First-principles data

When an ordered monolayer of the thiol C4H10S (R-SH → RS* + ½ H2, R = butyl) on adsorbate-free Cu(100) surface is calculated with rev-vdW-DF2 (remark: not checked against measurements; without the metal adatoms that real thiolates bind; a small difference, which magnifies errors), the reaction energy per additional molecule as coverage goes from 3.94 to 4.51 nm⁻² (negative if favourable) is -1.6 eV and the reaction energy per additional molecule as coverage goes from 4.51 to 5.26 nm⁻² (negative if favourable) is -1.4 eV.
We ran r²SCAN+rVV10 on rev-vdW-DF2 geometries on an ordered monolayer of the carboxylic acid C13H10O2 (R-COOH → RCOO* + H*, R = biphenyl-4-yl, H* on a surface anion) on pristine α-Al2O3(0001) (remark: not checked against measurements; a small difference, which magnifies errors) and found that its reaction energy per additional molecule as coverage goes from 2.56 to 3.41 nm⁻² (negative if favourable) is -3.7 eV and its reaction energy per additional molecule as coverage goes from 3.41 to 5.11 nm⁻² (negative if favourable) is -2.9 eV.